Computed values

r2SCAN meta-GGA predicts that substitutional Pb solute on the Ru site at a coherent (10-11) twin boundary in ruthenium metal (P6_3/mmc) has a Bader charge of Pb on the tighter site in the fault plane of 0.29 e, a d_NN(Pb), tighter site in the fault plane of 2.65 Å, a Bader charge of Pb far from the fault of 0.34 e, a nearest-neighbor distance of Pb far from the fault of 2.736 Å and a relaxation volume far from the fault of 8.3 Å³.